Computed values

According to DFT-PBE, the (100) face of tetragonal strontium titanium oxide (10.9 Å film) (remark: doubtful: it includes the strain energy of another functional's geometry) has a surface energy per unit area of 0.98 J/m2.
At the DFT-PBE level, the (11-20) face of CsLaNF (R3m, no. 160) (3.9 Å film) shows a surface energy per unit area of 0.37 J/m2.
At the DFT-PBE level, the (001) face of WGeSi (C2/m, no. 12) (12.1 Å film) (remark: doubtful: it includes the strain energy of another functional's geometry) shows a surface energy per unit area of 1.21 J/m2.
According to WC, the (110) face of VCo2Al (Fm-3m, no. 225) (6.0 Å film) (remark: doubtful: it includes the strain energy of another functional's geometry) has a surface energy per unit area of 2.54 J/m2.
According to DFT (LDA), the (11-20) face of GaAlP2 (P3m1, no. 156) (9.7 Å film) (remark: doubtful: it includes the strain energy of another functional's geometry) has a surface energy per unit area of 0.93 J/m2.
At the DFT-PBEsol level, the (11-20) face of Ga4AlN3P2 (R3m, no. 160) (3.4 Å film) shows a surface energy per unit area of 0.54 J/m2.
At the DFT-PBE level, the (11-20) surface of RuIr (R-3m) (6.7 Å film) (remark: doubtful: it includes the strain energy of another functional's geometry) shows a surface energy per unit area of 2.98 J/m2.
At the DFT-PBEsol level, the (110) face of WPt (P4/mmm, no. 123) (11.6 Å film) (remark: doubtful: it includes the strain energy of another functional's geometry) shows a surface energy per unit area of 3.04 J/m2.
According to DFT-PBEsol, the (11-20) surface of AgCuGa2O4 (P-6m2) (7.5 Å film) has a surface energy per unit area of 1.07 J/m2.
At the MACE-MPA-0 (machine-learned potential) level, the (110) face of Li2AgSn (Fm-3m, no. 225) (4.5 Å film) shows a surface energy per unit area of 0.51 J/m2.
According to MACE-MPA-0 (machine-learned potential), the (100) surface of Ni3Sn2 (Pnma) (7.1 Å film) has a surface energy per unit area of 1.29 J/m2.
According to DFT-PBEsol, the (111) face of cesium hexaiodostannate(IV) double perovskite (20.9 Å film) (remark: doubtful: it includes the strain energy of another functional's geometry) has a surface energy per unit area of 0.06 J/m2.
According to r2SCAN+rVV10, the (010) face of HfTiN2 (Pmmn, no. 59) (6.6 Å film) (remark: doubtful: it includes the strain energy of another functional's geometry) has a surface energy per unit area of 1.87 J/m2.
At the DFT-r2SCAN level, the (11-20) surface of WMo2C3 (P-6m2) (4.3 Å film) shows a surface energy per unit area of 3.75 J/m2.
At the DFT-PBE level, the (100) face of tantalum(V) oxide (Pmmn, no. 59) (3.8 Å film) (remark: doubtful: it includes the strain energy of another functional's geometry) shows a surface energy per unit area of 0.54 J/m2.
At the DFT-PBEsol level, the (10-10) surface of TiNbC2 (R-3m) (5.4 Å film) (remark: doubtful: it includes the strain energy of another functional's geometry) shows a surface energy per unit area of 3.94 J/m2.
At the PET-OMat-S (machine-learned potential) level, the (11-20) face of AgCrSeTe (R3m, no. 160) (4.3 Å film) shows a surface energy per unit area of 0.23 J/m2.
According to MACE-MPA-0 (machine-learned potential), the (11-20) face of In2AlSbAs2 (P3m1, no. 156) (6.6 Å film) has a surface energy per unit area of 0.40 J/m2.
At the DFT-PBEsol level, the (100) face of CoNi2Al3 (Cmmm, no. 65) (6.1 Å film) shows a surface energy per unit area of 1.89 J/m2.
According to DFT-PBEsol, the (010) face of Y2Sc2AlPN4 (Imm2, no. 44) (4.5 Å film) has a surface energy per unit area of 1.08 J/m2.
According to DFT-PBEsol, the (10-10) surface of Ni2P (P-62m) (5.0 Å film) has a surface energy per unit area of 1.60 J/m2.
According to DFT-PBEsol, the (110) face of rock-salt indium(III) nitride (Fm-3m, no. 225) (8.2 Å film) has a surface energy per unit area of 1.71 J/m2.
According to DFT-r2SCAN, the (110) face of NiCuAl2 (P4/mmm, no. 123) (8.2 Å film) has a surface energy per unit area of 1.48 J/m2.
According to DFT-PBEsol, the (11-20) face of MgZnO2 (P3m1, no. 156) (6.5 Å film) has a surface energy per unit area of 1.24 J/m2.
According to DFT-r2SCAN, the (10-10) face of 6H-zinc(II) sulfide (P63mc, no. 186) (4.4 Å film) has a surface energy per unit area of 0.91 J/m2.
According to DFT-PBE, the (110) face of cubic zinc telluride (8.6 Å film) (remark: doubtful: it includes the strain energy of another functional's geometry) has a surface energy per unit area of 0.30 J/m2. In experiments on the (110) surface of ZnTe (F-43m), the surface energy is 0.56 J/m² ((110) face, fracture energy, fracture experiments).
At the DFT-PBEsol level, the (11-20) face of carborundum (P63/mmc, no. 194) (5.7 Å film) shows a surface energy per unit area of 1.86 J/m2. When SiC (hexagonal, P63mc) is measured, the mean surface energy is 3 J/m².
According to DFT-PBE, the (100) surface of Hg4ZnTe5 (I-4m2) (7.0 Å film) has a surface energy per unit area of 0.15 J/m2.
According to PET-OMat-S (machine-learned potential), the (010) face of Ta2Mo2AsP3 (Cm, no. 8) (6.6 Å film) has a surface energy per unit area of 2.23 J/m2.
According to MACE-MPA-0 (machine-learned potential), the (100) face of monoclinic GaAlO3 (11.9 Å film) has a surface energy per unit area of 0.42 J/m2.
At the PET-OMat-S (machine-learned potential) level, the (101) surface of RhPb2 (I4/mcm) (4.4 Å film) shows a surface energy per unit area of 0.56 J/m2.
At the PET-MAD-S 1.6 (machine-learned potential) level, the (001) face of C49 titanium disilicide (Cmcm, no. 63) (8.9 Å film) shows a surface energy per unit area of 1.88 J/m2.